DFT results

At the isotropic Eliashberg theory in PBEsol level, Ga2PtCa (Cmcm) shows a T_c (isotropic Migdal–Eliashberg) of 0.5 K. At the isotropic Eliashberg theory in PBEsol level, Ti2MoGeC2 (P63/mmc) shows a T_c (isotropic Migdal–Eliashberg) of 4.2 K. At the isotropic Eliashberg theory in PBEsol level, fluorite-type LuH2 shows a T_c (isotropic Migdal–Eliashberg) of 0.0 K. At the isotropic Eliashberg theory in PBEsol level, PdSrH3 (Pm-3m) shows a T_c (isotropic Migdal–Eliashberg) of 0.0 K. At the isotropic Eliashberg theory in PBEsol level, GaCu2Sr2 (R-3m) shows a T_c (isotropic Migdal–Eliashberg) of 0.0 K. At the isotropic Eliashberg theory in PBEsol level, WC-type RuB shows a T_c (isotropic Migdal–Eliashberg) of 0.0 K. According to isotropic Eliashberg theory in PBEsol, RaIn2Ga2 (I4/mmm) has a T_c (isotropic Migdal–Eliashberg) of 0.0 K. At the isotropic Eliashberg theory in PBEsol level, Ba2Pd (P-3m1) shows a T_c (isotropic Migdal–Eliashberg) of 0.0 K. According to isotropic Eliashberg theory in PBEsol, CuBa (P63/mmc) has a T_c (isotropic Migdal–Eliashberg) of 0.0 K. According to isotropic Eliashberg theory in PBEsol, rock-salt ScC (Fm-3m) has a T_c (isotropic Migdal–Eliashberg) of 6.7 K. According to isotropic Eliashberg theory in PBEsol, Pd2As (P-62m) has a T_c (isotropic Migdal–Eliashberg) of 3.1 K. In the lab, it shows a superconducting temperature of 1.7 K (high-temperature phase, C22). According to isotropic Eliashberg theory in PBEsol, Sr2GaSn (Amm2) has a T_c (isotropic Migdal–Eliashberg) of 0.0 K.